Computed values

loss of SiH2 from cyclo[C(CH2CH3)(SiH2)CHCHCHCH](a) to give EtCp(a) + SiH2(a) on CoSi2 (Co/Si-terminated (110) surface) by RPBE//rev-vdW-DF2 => reaction barrier measured from the adsorbed reactant 0.57 eV
amorphous indium gallium zinc oxide with an atomic ratio of In:Ga:Zn = 3:1:2, O atom (bonded to 2 In and 2 Zn; 2.93 Å from the defect) at an O vacancy (charge +2; the missing O was bonded to 2 In and 1 Zn; nearest metals Zn at 2.2 Å, In at 2.3 Å, In at 2.4 Å, Zn at 2.7 Å and In at 3.0 Å) by r2SCAN (remark: such values missed their lab check; a learned potential made the glass; includes a lasting rearrangement of the glass) => C_Q(¹⁷O) 2.27 MHz, electric field gradient asymmetry parameter 0.79